Simulation summary

Compound, Symmetry, Case, Theory, Remark, E_f [eV], experiment
low cristobalite (silica), -, "neutral H interstitial defect (H(i)), 24-site supercell, μ_Si at the Si-rich limit", DFT (LDA), doubtful: it includes the strain energy of another functional's geometry, 2.67, -
HfTi2N3, P-3m1, "neutral Hf-on-Ti antisite, 24-atom cell, from the pure elements", MACE-MPA-0 (machine-learned potential), -, 0.07, -
HfZrGe2O8, I-4, "neutral Cu interstitial, 24-atom cell, from the pure elements", BLYP, doubtful: it includes the strain energy of another functional's geometry, 5.99, -
Hf3ZrO8, "P2/m, No. 10", "neutral O-site vacancy (V(O)) (site 4 of 4), 24-atom supercell, referenced to the pure elements", RPBE, doubtful: it includes the strain energy of another functional's geometry, 6.60, -
KHgSb, "P63/mmc, No. 194", "neutral Hg-site vacancy (V(Hg)), 24-atom supercell, referenced to the pure elements", LAK, doubtful: it includes the strain energy of another functional's geometry, 0.64, -
wurtzite cadmium telluride, "P63mc, No. 186", "neutral H interstitial defect (H(i)), 36-site supercell, μ_Te at the Te-rich limit", MACE-MPA-0 (machine-learned potential), -, 1.25, -
silicon phosphide, -, "neutral Si antisite on the P site (Si(P)) (site 3 of 3) in a sheet, 36-site supercell, μ_P at the P-rich limit", DFT (PBEsol), -, 2.10, -
rhombohedral antimony, "R-3m, No. 166", "neutral lattice vacancy (V(Sb)), referenced to the elemental phases, 32 atoms per supercell, biaxial ε∥ = -2% in (0001)", DFT (PBEsol), -, 1.20, "Sb (rhombohedral, R-3m): vacancy formation energy 1.4 eV"
Ga2AlN3, "P3m1, No. 156", "neutral N-site vacancy (V(N)) (site 2 of 6), 48-atom supercell, referenced to the pure elements", DFT (PBEsol), -, 5.69, -
CoNiAl2, "Imm2, No. 44", "neutral Co-site vacancy (V(Co)) (site 1 of 3), 24-atom supercell, referenced to the pure elements", LAK, doubtful: it includes the strain energy of another functional's geometry, 1.23, -
Ti3AlO6, "R3, No. 146", "neutral Ti-site vacancy (V(Ti)) (site 3 of 3), 40-atom supercell, referenced to the pure elements", DFT (PBEsol), -, 1.82, -
SnSi2Ge3, "P3m1, No. 156", "neutral Sn-site vacancy (V(Sn)), 24-atom supercell, referenced to the pure elements", MS2, doubtful: it includes the strain energy of another functional's geometry, 2.53, -
Sn2SeS3, -, "neutral S-on-Sn antisite (next to 4 S and 2 Se) in a sheet, 36-atom cell, from the pure elements", DFT (r2SCAN), doubtful: it includes the strain energy of another functional's geometry, 3.23, -
HfZrTiN3, "P3m1, No. 156", "neutral B interstitial defect (B(i)), 24-atom supercell, referenced to the pure elements", vdW-DF-C09, doubtful: it includes the strain energy of another functional's geometry, 5.64, -
Hf3Ge2, "P4/mbm, No. 127", "neutral N interstitial defect (N(i)), 30-site supercell, μ_Hf at the Hf-rich limit", RPBE, doubtful: it includes the strain energy of another functional's geometry, -2.04, -
CdHgTe2, "R3m, No. 160", "neutral Hg antisite on the Te site (Hg(Te)) (next to 3 Cd and 1 Hg), 28-atom supercell, referenced to the pure elements", DFT (PBEsol), doubtful: it includes the strain energy of another functional's geometry, 2.00, -
TiNbAl6, "Cmmm, No. 65", "neutral Al antisite on the Ti site (Al(Ti)), 32-atom supercell, referenced to the pure elements", PET-OMAD-S (machine-learned potential), -, 2.32, -
NaZn13, "Fm-3c, No. 226", "neutral Zn-site vacancy (V(Zn)) (10-fold site), 28-site supercell, μ_Zn at the Zn-rich limit", DFT (PBEsol), -, 1.08, -
15R-silicon carbide, -, "neutral Si-site vacancy (V(Si)) (site 2 of 5), 70-site supercell, μ_Si at the Si-rich limit", DFT (PBEsol), -, 8.23, -
NbW3S7Se, "P3m1, No. 156", "neutral S-site vacancy (V(S)) (site 4 of 7), 36-atom supercell, referenced to the pure elements", DFT (PBE), doubtful: it includes the strain energy of another functional's geometry, 2.29, -
CuBiOTe, "P4/nmm, No. 129", "neutral Te-site vacancy (V(Te)), 32-atom supercell, referenced to the pure elements", PET-MAD-S 1.6 (machine-learned potential), -, 2.62, -
RhIrO4, "Cmmm, No. 65", "neutral O-site vacancy (V(O)) (next to 2 Ir and 1 Rh), 24-atom supercell, referenced to the pure elements", DFT (PBEsol), -, 3.29, -
RuTe2, Pa-3, "neutral Ru vacancy, 24-atom cell, Te-rich", DFT (r2SCAN), -, 1.33, -
NbMoSe4, "P-3m1, No. 164", "neutral Se-site vacancy (V(Se)) (site 1 of 4), 36-atom supercell, referenced to the pure elements", PBE+D3(BJ), -, 2.74, -
SnGeSi4N8, "R3m, No. 160", "neutral N-site vacancy (V(N)) (next to 3 Si and 1 Sn), 28-atom supercell, referenced to the pure elements", PET-OMat-S (machine-learned potential), -, 2.36, -
NaPt3B, P6/mmm, "neutral H interstitial, 30-atom cell, from the pure elements", DFT (PBEsol), -, -0.04, -
As4S3Se3, -, "neutral S-site vacancy (V(S)) (site 2 of 3) in a sheet, 30-atom supercell, referenced to the pure elements", PBE+D3(BJ), -, 1.52, -
HfSnS2Se2, -, "neutral Hf-site vacancy (V(Hf)) in a sheet, 36-atom supercell, referenced to the pure elements", DFT (PBEsol), -, 5.74, -
SnBiSbS4, -, "neutral Bi antisite on the Sb site (Bi(Sb)) in a sheet, 28-atom supercell, referenced to the pure elements", PBE+D3(BJ), doubtful: it includes the strain energy of another functional's geometry, -0.37, -
CsAgO, "I4/mmm, No. 139", "neutral H interstitial defect (H(i)), 36-atom supercell, referenced to the pure elements", DFT (PBE), -, 0.75, -
tantalum pentoxide, "Pbam, No. 55", "neutral O-site vacancy (V(O)) (site 2 of 3), 28-site supercell, μ_O at the O-rich limit", DFT (PBE), -, 5.90, -
Cd2ZnS3, "Cmc21, No. 36", "neutral Cd-site vacancy (V(Cd)) (site 2 of 2), 24-atom supercell, referenced to the pure elements", PET-OMat-S (machine-learned potential), -, 3.90, -